NbRhPt3 (space group Cmcm) | r2SCAN | reflectance (450 nm) 64 % | reflectance (550 nm) 64 % | reflectance (633 nm) 62 % | reflectance (650 nm) 62 %
orthorhombic Ga₄IrY (space group Pmma, no. 51) | r2SCAN | reflectance (450 nm) 58 % | reflectance (550 nm) 57 % | reflectance (633 nm) 58 % | reflectance (650 nm) 58 %
tetragonal Sn₄Pd₃MgBa₂ (space group P-4m2, no. 115) | r2SCAN | reflectance (450 nm) 28 % | reflectance (550 nm) 54 % | reflectance (633 nm) 61 % | reflectance (650 nm) 61 %
orthorhombic CoMgB₄ (space group Pbam, no. 55) | r2SCAN | reflectance (450 nm) 41 % | reflectance (550 nm) 42 % | reflectance (633 nm) 44 % | reflectance (650 nm) 44 %
hexagonal Sn₂Al₄La₃ (space group P-62m, no. 189) | r2SCAN | reflectance (450 nm) 59 % | reflectance (550 nm) 59 % | reflectance (633 nm) 60 % | reflectance (650 nm) 59 %
orthorhombic Ru₆Zr₅Hf (space group Immm, no. 71) | r2SCAN | reflectance (450 nm) 48 % | reflectance (550 nm) 49 % | reflectance (633 nm) 54 % | reflectance (650 nm) 54 %
Cu2GeTe2S (space group Imm2) | r2SCAN | reflectance (450 nm) 31 % | reflectance (550 nm) 25 % | reflectance (633 nm) 29 % | reflectance (650 nm) 30 %
orthorhombic Y₃LaB₂₄ (space group Pmmm, no. 47) | r2SCAN | reflectance (450 nm) 27 % | reflectance (550 nm) 16 % | reflectance (633 nm) 6 % | reflectance (650 nm) 11 %
orthorhombic ZnCuMg (space group Imma, no. 74) | r2SCAN | reflectance (450 nm) 61 % | reflectance (550 nm) 71 % | reflectance (633 nm) 74 % | reflectance (650 nm) 75 %
hexagonal Sn₂Al₃AuLa₃ (space group P-62m, no. 189) | r2SCAN | reflectance (450 nm) 55 % | reflectance (550 nm) 54 % | reflectance (633 nm) 58 % | reflectance (650 nm) 57 %
trigonal CuPd₃Mg₂ (space group P-3m1, no. 164) | r2SCAN | reflectance (450 nm) 56 % | reflectance (550 nm) 58 % | reflectance (633 nm) 66 % | reflectance (650 nm) 67 %
SrCuGa (space group P213) | r2SCAN | reflectance (450 nm) 57 % | reflectance (550 nm) 60 % | reflectance (633 nm) 59 % | reflectance (650 nm) 60 %
monoclinic AuHf₄Sb (space group C2/m, no. 12) | r2SCAN | reflectance (450 nm) 49 % | reflectance (550 nm) 51 % | reflectance (633 nm) 51 % | reflectance (650 nm) 52 %
tetragonal Zn₅Y₄Ca (space group P4/mmm, no. 123) | r2SCAN | reflectance (450 nm) 48 % | reflectance (550 nm) 50 % | reflectance (633 nm) 50 % | reflectance (650 nm) 50 %
tetragonal Mg₄CaSi₂ (space group P4₂/mnm, no. 136) | r2SCAN | reflectance (450 nm) 56 % | reflectance (550 nm) 59 % | reflectance (633 nm) 56 % | reflectance (650 nm) 55 %
Zr4BS3 (space group Cmmm) | r2SCAN | reflectance (450 nm) 35 % | reflectance (550 nm) 49 % | reflectance (633 nm) 54 % | reflectance (650 nm) 55 %
trigonal Ag₃Pt₂Sc₄ (space group P-3m1, no. 164) | r2SCAN | reflectance (450 nm) 34 % | reflectance (550 nm) 51 % | reflectance (633 nm) 64 % | reflectance (650 nm) 64 %
rhombohedral Ga₂Cu₁₅Sr₂ (space group R-3m, no. 166) | r2SCAN | reflectance (450 nm) 61 % | reflectance (550 nm) 67 % | reflectance (633 nm) 72 % | reflectance (650 nm) 73 %
cubic Ga₆NiLa₂ (space group Fm-3m, no. 225) | r2SCAN | reflectance (450 nm) 62 % | reflectance (550 nm) 60 % | reflectance (633 nm) 58 % | reflectance (650 nm) 58 %
tetragonal Pt₂YCa (space group P4/mmm, no. 123) | r2SCAN | reflectance (450 nm) 47 % | reflectance (550 nm) 61 % | reflectance (633 nm) 68 % | reflectance (650 nm) 68 %
cubic GaV₆P (space group Pm-3, no. 200) | r2SCAN | reflectance (450 nm) 58 % | reflectance (550 nm) 59 % | reflectance (633 nm) 59 % | reflectance (650 nm) 59 %
orthorhombic Sn₇Sc₃ (space group Cmmm, no. 65) | r2SCAN | reflectance (450 nm) 66 % | reflectance (550 nm) 65 % | reflectance (633 nm) 66 % | reflectance (650 nm) 66 %
orthorhombic Sn₃Mg₂Ca (space group Cmmm, no. 65) | r2SCAN | reflectance (450 nm) 68 % | reflectance (550 nm) 64 % | reflectance (633 nm) 70 % | reflectance (650 nm) 71 %
orthorhombic PtRhHf₂ (space group Cmcm, no. 63) | r2SCAN | reflectance (450 nm) 44 % | reflectance (550 nm) 47 % | reflectance (633 nm) 52 % | reflectance (650 nm) 53 %
hexagonal Zn₃Au₂Sr (space group P6/mmm, no. 191) | r2SCAN | reflectance (450 nm) 63 % | reflectance (550 nm) 72 % | reflectance (633 nm) 73 % | reflectance (650 nm) 74 %
BaPd2SnSb (space group P21/m) | r2SCAN | reflectance (450 nm) 25 % | reflectance (550 nm) 56 % | reflectance (633 nm) 64 % | reflectance (650 nm) 64 %
Ag7O8(NO3) (space group Fmm2) | r2SCAN | reflectance (450 nm) 42 % | reflectance (550 nm) 42 % | reflectance (633 nm) 33 % | reflectance (650 nm) 30 %
Y2PtAu (space group Amm2) | r2SCAN | reflectance (450 nm) 43 % | reflectance (550 nm) 43 % | reflectance (633 nm) 56 % | reflectance (650 nm) 58 %
tetragonal Ga₆Ho (space group P4/nbm, no. 125) | r2SCAN | reflectance (450 nm) 67 % | reflectance (550 nm) 64 % | reflectance (633 nm) 66 % | reflectance (650 nm) 66 %
orthorhombic SnGaPt₂ (space group Pnma, no. 62) | r2SCAN | reflectance (450 nm) 50 % | reflectance (550 nm) 53 % | reflectance (633 nm) 57 % | reflectance (650 nm) 56 %
monoclinic Au₂Cu (space group C2/m, no. 12) | r2SCAN | reflectance (450 nm) 51 % | reflectance (550 nm) 61 % | reflectance (633 nm) 71 % | reflectance (650 nm) 74 %
tetragonal Au₄HfY (space group P4/mmm, no. 123) | r2SCAN | reflectance (450 nm) 47 % | reflectance (550 nm) 51 % | reflectance (633 nm) 50 % | reflectance (650 nm) 49 %